DFT results

hcp Ho was studied in HSE06+D3 (remark: 4f moments left out), where its Ho spin moment equals 0.37 Bohr magnetons. In experiments on it, the ordered moment is 10 μB (hcp, for Ho, neutron diffraction).
CaZn2P2 in P-3m1 was studied in r2SCAN-L, where its ΔEf equals -0.80 eV/atom.